First-principles data

WTaS2Se2 in P3m1 | DFT (LDA) | DOS within ~0.2 eV of EF: 0.429 states/eV per atom
Cu2ZnSnO4 in P-3m1, at 8 GPa | DFT (LDA) (remark: doubtful) | DOS within ~0.2 eV of EF: 0.446 states/eV per atom
TiRuPb2O6 in I4/m | DFT (r2SCAN) | DOS within ~0.2 eV of EF: 0.230 states/eV per atom | spin polarisation in the vicinity of the Fermi level: -100 % | highest spin magnetic moment among all atomic sites: 1.439 μB
Hf2SSeTe2 in P3m1 | r2SCAN+rVV10 (remark: doubtful) | DOS within ~0.2 eV of EF: 0.274 states/eV per atom
AgCuIn4 in I422 | WC (remark: doubtful: the k-mesh, or the interpolation on it, may be too coarse) | DOS within ~0.2 eV of EF: 0.388 states/eV per atom
rock-salt gallium arsenide in Fm-3m | DFT (LDA) | DOS within ~0.2 eV of EF: 0.535 states/eV per atom | ⟨vF⟩: 9.790 10⁵ m/s | total energy per atom referenced to the zinc-blende (B3) structure: 253.8 meV/atom
γ-TiAl in P4/mmm | DFT (LDA) | DOS within ~0.2 eV of EF: 0.869 states/eV per atom | ⟨vF⟩: 3.837 10⁵ m/s
yttrium monosilicide in Fm-3m | LDA (VWN) | DOS within ~0.2 eV of EF: 0.895 states/eV per atom | ⟨vF⟩: 5.325 10⁵ m/s
TaHfSr2O6 in P4/mmm, +6.75% shear strain between [001] and [110] | DFT-PBE | DOS within ~0.2 eV of EF: 0.208 states/eV per atom | energy relative to the unstrained structure: 11.96 meV/atom | τ_shear: 4.186 GPa
indium nitride in P-6m2 | DFT (r2SCAN) | DOS within ~0.2 eV of EF: 0.099 states/eV per atom | relative energy vs. the wurtzite polymorph: 576.9 meV/atom
Ta2RuN3 in P-6 | DFT-PBE | DOS within ~0.2 eV of EF: 0.635 states/eV per atom
NbVSiN in R3m, at 6 GPa | DFT (r2SCAN) | DOS within ~0.2 eV of EF: 0.912 states/eV per atom | ⟨vF⟩: 3.034 10⁵ m/s
Mo3TaTi2 in Cmmm | vdW-DF-C09 | DOS within ~0.2 eV of EF: 1.074 states/eV per atom
hexagonal praseodymium(III) oxide, +2% biaxial strain in the (10-10) plane | LDA (VWN) | DOS within ~0.2 eV of EF: 3.620 states/eV per atom | spin polarisation in the vicinity of the Fermi level: 100 % | highest spin magnetic moment among all atomic sites: 1.925 μB
Re3N in P-6m2, +3% biaxial strain in the (11-20) plane, other dimensions held | DFT-PBEsol (remark: doubtful: the k-mesh, or the interpolation on it, may be too coarse) | DOS within ~0.2 eV of EF: 0.485 states/eV per atom | ⟨vF⟩: 5.573 10⁵ m/s
yttrium monosulfide in Fm-3m, on the lattice of ScS | DFT-PBEsol | DOS within ~0.2 eV of EF: 0.356 states/eV per atom | ⟨vF⟩: 10.68 10⁵ m/s | G_Hill: 75.66 GPa | polycrystalline Young's modulus (Hill): 202.5 GPa | C11: 534.7 GPa | C12: 46.22 GPa [measured: unstrained YS (NaCl type, Fm-3m): shear modulus = 48.88 GPa (polycrystal)]
manganese arsenide in Pnma | DFT (r2SCAN) (remark: doubtful: this method may have relaxed the cell to another structure than the given one) | DOS within ~0.2 eV of EF: 0.395 states/eV per atom | spin polarisation in the vicinity of the Fermi level: 7.95 % | highest spin magnetic moment among all atomic sites: 3.775 μB [measured: MnAs (NiAs type, P63/mmc): ordered moment = 3.4 μB (for Mn)]
AsGaAl2N4 in P-42m | DFT-PBEsol | DOS within ~0.2 eV of EF: 0.188 states/eV per atom
TiMoRu3Co3 in P4mm, at 6 GPa | DFT (r2SCAN) | DOS within ~0.2 eV of EF: 1.058 states/eV per atom
ScSb in Fm-3m, on the lattice of ScBi | DFT-PBE | DOS within ~0.2 eV of EF: 0.183 states/eV per atom | ⟨vF⟩: 5.980 10⁵ m/s | G_Hill: 30.90 GPa | polycrystalline Young's modulus (Hill): 76.51 GPa | C11: 108.1 GPa | C12: 18.91 GPa
Al5CoW2 in P4/mmm, +1% uniaxial strain along [100] | DFT-PBEsol | DOS within ~0.2 eV of EF: 0.432 states/eV per atom | spin polarisation in the vicinity of the Fermi level: -54.27 % | highest spin magnetic moment among all atomic sites: 1.260 μB | energy relative to the unstrained structure: 0.642 meV/atom | uniaxial stress σ (positive in tension): 1.456 GPa
PbGe7 in Pmm2, +4.5% shear strain between [100] and [010] | LAK | DOS within ~0.2 eV of EF: 0.021 states/eV per atom
MnCo2Fe2 in I4mm | DFT (LDA) | DOS within ~0.2 eV of EF: 1.522 states/eV per atom
CsCl-type HgLa | DFT (LDA) | DOS within ~0.2 eV of EF: 1.332 states/eV per atom | ⟨vF⟩: 3.729 10⁵ m/s
Pb2La in P6/mmm | DFT-PBE | DOS within ~0.2 eV of EF: 0.731 states/eV per atom
Bi3Sr2Na5 in I4/mmm | PBE+D3 | DOS within ~0.2 eV of EF: 0.027 states/eV per atom
Co3Pd5Ni2 in P3m1, -1.5% uniaxial strain along [11-20] | DFT-PBE | DOS within ~0.2 eV of EF: 1.345 states/eV per atom | spin polarisation in the vicinity of the Fermi level: -67.17 % | highest spin magnetic moment among all atomic sites: 2.010 μB | energy relative to the unstrained structure: 2.022 meV/atom | uniaxial stress σ (positive in tension): -3.307 GPa
TiNi in P-6m2 | DFT-PBEsol | DOS within ~0.2 eV of EF: 1.363 states/eV per atom | ⟨vF⟩: 2.176 10⁵ m/s
IrScSi3 in I4mm | LAK | DOS within ~0.2 eV of EF: 0.264 states/eV per atom
FeCo2CSn in P4/mmm, +1.5% biaxial strain in the (001) plane | DFT-PBEsol | DOS within ~0.2 eV of EF: 0.842 states/eV per atom | spin polarisation in the vicinity of the Fermi level: -2.09 % | highest spin magnetic moment among all atomic sites: 1.060 μB
WTiSi2 in Imm2, -1% uniaxial strain along [001] | DFT-PBE | DOS within ~0.2 eV of EF: 0.354 states/eV per atom | ⟨vF⟩: 5.413 10⁵ m/s
CoIrRuTa in Pmmm | DFT (r2SCAN) | DOS within ~0.2 eV of EF: 0.781 states/eV per atom | ⟨vF⟩: 4.112 10⁵ m/s